Simulation summary

formula & case & method & remark & result \\
\hline
an isolated pair of neutral Mn and Ru atoms & lowest electronic state found, relative to the separate atoms & scalar-relativistic MP2 & not checked against measurements & interaction energy (0.3 Å apart) 7242.2 eV; interaction energy (0.35 Å apart) 4847.1 eV; interaction energy (0.4 Å apart) 3379.0 eV; interaction energy (0.45 Å apart) 2417.0 eV; interaction energy (0.5 Å apart) 1771.7 eV; interaction energy (0.7 Å apart) 532.2 eV \\
Y–Ag pair (neutral atoms, isolated) & lowest electronic state found, relative to the separate atoms & scalar-relativistic Hartree-Fock & not checked against measurements & interaction energy (0.7 Å apart) 917.1 eV; interaction energy (0.8 Å apart) 550.3 eV; interaction energy (0.9 Å apart) 330.6 eV; interaction energy (1 Å apart) 203.8 eV; interaction energy (1.1 Å apart) 129.4 eV; interaction energy (1.2 Å apart) 84.12 eV \\
an isolated pair of neutral Fe and Hg atoms & lowest electronic state found, relative to the separate atoms & scalar-relativistic ωB97M-V & not checked against measurements & interaction energy (1.4 Å apart) 34.21 eV; interaction energy (1.5 Å apart) 23.05 eV; interaction energy (1.6 Å apart) 15.41 eV; interaction energy (1.8 Å apart) 6.865 eV; interaction energy (2 Å apart) 2.977 eV; interaction energy (2.2 Å apart) 1.268 eV \\
H–Br pair (neutral atoms, isolated) & lowest electronic state found, relative to the separate atoms & scalar-relativistic Hartree-Fock & not checked against measurements & interaction energy (0.05 Å apart) 6786.6 eV; interaction energy (0.07 Å apart) 4252.8 eV; interaction energy (0.1 Å apart) 2496.0 eV; interaction energy (0.125 Å apart) 1741.8 eV; interaction energy (0.15 Å apart) 1268.2 eV; interaction energy (0.2 Å apart) 726.0 eV \\
Zr–Ru pair (neutral atoms, isolated) & lowest electronic state found, relative to the separate atoms & scalar-relativistic MP2 & not checked against measurements & interaction energy (0.3 Å apart) 10518.9 eV; interaction energy (0.5 Å apart) 2558.2 eV; interaction energy (0.6 Å apart) 1438.9 eV; interaction energy (0.7 Å apart) 859.3 eV; interaction energy (0.9 Å apart) 301.9 eV; interaction energy (1 Å apart) 176.4 eV \\
Mn–As pair (neutral atoms, isolated) & lowest electronic state found, relative to the separate atoms & scalar-relativistic r²SCAN & not checked against measurements & interaction energy (1.2 Å apart) 40.76 eV; interaction energy (1.3 Å apart) 25.74 eV; interaction energy (1.4 Å apart) 15.79 eV; interaction energy (1.5 Å apart) 9.226 eV; interaction energy (1.6 Å apart) 4.938 eV; interaction energy (1.8 Å apart) 0.394 eV \\
P–Ru pair (neutral atoms, isolated) & lowest electronic state found, relative to the separate atoms & scalar-relativistic PBE0 & not checked against measurements & interaction energy (1.8 Å apart) -1.993 eV; interaction energy (2 Å apart) -2.892 eV \\
Ga–Sn pair (neutral atoms, isolated) & lowest electronic state found, relative to the separate atoms & scalar-relativistic ωB97M-V & not checked against measurements & interaction energy (1.3 Å apart) 43.58 eV; interaction energy (1.4 Å apart) 28.16 eV; interaction energy (1.5 Å apart) 18.18 eV; interaction energy (1.6 Å apart) 11.59 eV; interaction energy (1.8 Å apart) 4.229 eV; interaction energy (2 Å apart) 0.940 eV \\
Mn–Xe pair (neutral atoms, isolated) & lowest electronic state found, relative to the separate atoms & scalar-relativistic ωB97M-V & not checked against measurements & interaction energy (2.2 Å apart) 2.687 eV; interaction energy (2.4 Å apart) 1.640 eV; interaction energy (2.6 Å apart) 1.039 eV; interaction energy (2.8 Å apart) 0.656 eV; interaction energy (3 Å apart) 0.402 eV; interaction energy (3.25 Å apart) 0.201 eV \\
N–Rh pair (neutral atoms, isolated) & lowest electronic state found, relative to the separate atoms & scalar-relativistic ωB97M-V & not checked against measurements & interaction energy (0.15 Å apart) 10327.6 eV; interaction energy (0.2 Å apart) 6066.8 eV; interaction energy (0.25 Å apart) 3804.1 eV; interaction energy (0.3 Å apart) 2482.4 eV; interaction energy (0.35 Å apart) 1685.5 eV; interaction energy (0.4 Å apart) 1188.5 eV \\
Sn–La pair (neutral atoms, isolated) & lowest electronic state found, relative to the separate atoms & scalar-relativistic Hartree-Fock & not checked against measurements & interaction energy (0.8 Å apart) 776.9 eV; interaction energy (0.9 Å apart) 493.9 eV; interaction energy (1 Å apart) 318.8 eV; interaction energy (1.1 Å apart) 212.0 eV; interaction energy (1.2 Å apart) 144.8 eV; interaction energy (1.3 Å apart) 101.2 eV \\
He–Sn pair (neutral atoms, isolated) & lowest electronic state found, relative to the separate atoms & scalar-relativistic Hartree-Fock & not checked against measurements & interaction energy (1.4 Å apart) 4.474 eV; interaction energy (1.5 Å apart) 3.074 eV; interaction energy (1.6 Å apart) 2.149 eV; interaction energy (1.8 Å apart) 1.100 eV; interaction energy (2 Å apart) 0.586 eV; interaction energy (2.2 Å apart) 0.317 eV \\
As–Au pair (neutral atoms, isolated) & lowest electronic state found, relative to the separate atoms & scalar-relativistic CCSD(T) & not checked against measurements & interaction energy (0.5 Å apart) 3108.8 eV; interaction energy (0.6 Å apart) 1630.3 eV; interaction energy (0.7 Å apart) 919.7 eV; interaction energy (0.8 Å apart) 551.5 eV; interaction energy (0.9 Å apart) 342.5 eV; interaction energy (1 Å apart) 214.9 eV \\
Co–Re pair (neutral atoms, isolated) & lowest electronic state found, relative to the separate atoms & scalar-relativistic ωB97M-V & not checked against measurements; lacks spin-orbit coupling, which matters here & interaction energy (1.6 Å apart) 5.778 eV; interaction energy (1.8 Å apart) 1.987 eV; interaction energy (2 Å apart) 0.206 eV \\
Br–Bi pair (neutral atoms, isolated) & lowest electronic state found, relative to the separate atoms & scalar-relativistic r²SCAN & not checked against measurements & interaction energy (0.35 Å apart) 9939.7 eV; interaction energy (0.4 Å apart) 6873.8 eV; interaction energy (0.45 Å apart) 4845.8 eV; interaction energy (0.5 Å apart) 3458.9 eV; interaction energy (0.6 Å apart) 1880.5 eV; interaction energy (0.7 Å apart) 1103.7 eV \\
an isolated pair of neutral Co and Pd atoms & lowest electronic state found, relative to the separate atoms & scalar-relativistic ωB97M-V & not checked against measurements & interaction energy (1.3 Å apart) 29.46 eV; interaction energy (1.4 Å apart) 18.37 eV; interaction energy (1.5 Å apart) 11.04 eV; interaction energy (1.6 Å apart) 6.363 eV; interaction energy (1.8 Å apart) 1.381 eV; interaction energy (2 Å apart) -0.623 eV \\
F–Ni pair (neutral atoms, isolated) & lowest electronic state found, relative to the separate atoms & scalar-relativistic ωB97M-V & not checked against measurements & interaction energy (0.4 Å apart) 968.0 eV; interaction energy (0.45 Å apart) 671.3 eV; interaction energy (0.5 Å apart) 475.4 eV; interaction energy (0.6 Å apart) 254.2 eV; interaction energy (0.7 Å apart) 145.4 eV; interaction energy (0.8 Å apart) 86.32 eV \\
Tc–Ta pair (neutral atoms, isolated) & lowest electronic state found, relative to the separate atoms & scalar-relativistic Hartree-Fock & not checked against measurements; lacks spin-orbit coupling, which matters here & interaction energy (1.1 Å apart) 129.7 eV; interaction energy (1.2 Å apart) 77.90 eV; interaction energy (1.3 Å apart) 46.50 eV; interaction energy (1.4 Å apart) 27.49 eV; interaction energy (1.5 Å apart) 16.25 eV; interaction energy (1.6 Å apart) 9.769 eV \\
an isolated pair of neutral Be and Ru atoms & lowest electronic state found, relative to the separate atoms & scalar-relativistic PBE0 & not checked against measurements & interaction energy (0.4 Å apart) 724.8 eV; interaction energy (0.45 Å apart) 520.6 eV; interaction energy (0.5 Å apart) 382.8 eV; interaction energy (0.6 Å apart) 219.1 eV; interaction energy (0.7 Å apart) 130.3 eV; interaction energy (0.8 Å apart) 77.74 eV \\
As–Mo pair (neutral atoms, isolated) & lowest electronic state found, relative to the separate atoms & scalar-relativistic CCSD(T) & not checked against measurements; less sure, as one determinant describes the pair poorly & interaction energy (1.2 Å apart) 68.09 eV \\
Se–Ir pair (neutral atoms, isolated) & lowest electronic state found, relative to the separate atoms & scalar-relativistic CCSD(T) & not checked against measurements; lacks spin-orbit coupling, which matters here & interaction energy (1.1 Å apart) 129.0 eV; interaction energy (1.2 Å apart) 79.24 eV; interaction energy (1.3 Å apart) 47.91 eV; interaction energy (1.4 Å apart) 28.11 eV; interaction energy (1.5 Å apart) 15.52 eV; interaction energy (1.6 Å apart) 7.557 eV \\
Se–W pair (neutral atoms, isolated) & lowest electronic state found, relative to the separate atoms & scalar-relativistic r²SCAN & not checked against measurements & interaction energy (0.8 Å apart) 506.7 eV; interaction energy (0.9 Å apart) 311.1 eV \\
Ni–Ge pair (neutral atoms, isolated) & lowest electronic state found, relative to the separate atoms & scalar-relativistic MP2 & not checked against measurements; less sure, as one determinant describes the pair poorly & interaction energy (1 Å apart) 94.24 eV; interaction energy (2 Å apart) -2.148 eV \\
Ne–V pair (neutral atoms, isolated) & lowest electronic state found, relative to the separate atoms & scalar-relativistic MP2 & not checked against measurements & interaction energy (0.4 Å apart) 1001.2 eV; interaction energy (0.45 Å apart) 712.0 eV; interaction energy (0.5 Å apart) 510.5 eV; interaction energy (0.6 Å apart) 277.4 eV; interaction energy (0.7 Å apart) 163.6 eV; interaction energy (0.8 Å apart) 104.3 eV \\